{"compound": "SiMe3F adsorbed on bare cubic TaN(100), distorted", "system": "coverage 0.65 per nm², intact", "method": "vdW-DF2", "remark": "the thin slab distorts; the surface is metastable, as it has a lower form; at best metastable, as a reacted form is lower in r2SCAN+rVV10", "shortest bond from adsorbate F to surface Ta [Å]": 2.33}